DFT results

amorphous InGaZnO4 (cooled at 270 K/ps), O atom (bonded to 1 In, 1 Ga and 2 Zn; 3.57 Å from the defect) at an O vacancy (charge +2; the missing O was bonded to 1 In, 1 Ga and 2 Zn; nearest metals Zn at 1.6 Å, In at 2.3 Å, Zn at 2.3 Å, Ga at 2.7 Å and In at 3.4 Å) by r2SCAN meta-GGA (remark: not checked against measurements; a learned potential made the glass; without the cell's charged background, about 0.2 eV higher per unit of positive charge; with the core hole its sign may differ) → initial-state oxygen 1s core-electron binding energy minus its mean value in the film without defects 0.38 eV, initial-state O 1s core-level binding energy shift relative to the same atom in the defect-free structure 0.02 eV